| crystal | space group | theory | remark | formation energy [eV per atom] |
|---|---|---|---|---|
| Ru3CoNiAl5 | P4mm, No. 99 | GGA-PBEsol | - | -0.65 |
| Zr6CN5 | C2/m | DFT-LDA | doubtful: it includes the strain energy of another functional's geometry | -2.00 |